Computed values

When FeNiYCaO6 in Pc is calculated with r2SCAN+U, the me* is 0.86 m_e.